Simulation summary

1. MgScCo4B4 in P4/mmm, Ag substituting for Mg, 1 in 4: GGA-PBEsol ΔE_sub 1.2 eV
2. Sr5Ag2In intermetallic in Fmmm, orthorhombic, sodium substitutional on strontium (9-fold site), site fraction 1/20: PET-OMAD-S (machine-learned potential) ΔE_sub 0.5 eV
3. Ca3LaPd4 intermetallic in P4/mmm, tetragonal, yttrium substitutional on lanthanum, site fraction 1/4: r2SCAN+SOC (remark: doubtful: it includes the strain energy of another functional's geometry) ΔE_sub -0.3 eV
4. barium calcium tin oxide BaCaSn2O6 in Pmn2_1, orthorhombic, sulfur substitutional on oxygen (site 1 of 4), site fraction 1/24: GGA-PBEsol ΔE_sub 3.9 eV
5. 2H-BaNiO3 in P63/mmc, Mo substituting for Ni, 1 in 6: GGA-PBEsol ΔE_sub -3.9 eV
6. calcium palladium aluminum silicide CaPdAlSi2 in I-4m2, tetragonal, gallium substitutional on silicon, site fraction 1/18: GGA-PBEsol ΔE_sub 0.0 eV
7. pyrochlore Y2Ir2O7, nitrogen substitutional on oxygen (next to 2 Ir), site fraction 1/28: r²SCAN ΔE_sub 2.7 eV
8. PtCuAl6 intermetallic in Pmmm, orthorhombic, cadmium substitutional on aluminum (site 1 of 3), site fraction 1/24: r²SCAN (remark: doubtful) ΔE_sub 0.8 eV